compound & space group & method & computed band gap [eV] \\
\hline
trigonal Co$_{2}$NiCu & P3m1 & HSE & 0.00 \\